Calculations on InGaO3 (R-3) (under biaxial strain of +1% in the (0001) plane) with CHGNet 0.3.0 (machine-learned potential) yield an energy relative to the unstrained cell of 1.839 meV/atom and a mean in-plane stress, positive in tension of 2.645 GPa. With vdW-DF-cx, we obtain for SnGe2SiO8 (Cmm2) (-2% biaxial strain in the (001) plane) a hole mass (harmonic mean over directions) of 1.359 m_e. With PBE, we obtain for Sr2ZrNbO6 (P4/mmm) an energy of formation of -3.05 eV/atom. Calculations on MgSnO2 (Pm) (external pressure of 2.5 GPa) with PBE+D3(BJ) yield a longest distance from O to its first shell of neighbours of 2.302 Å and a change in volume of -5.550 %.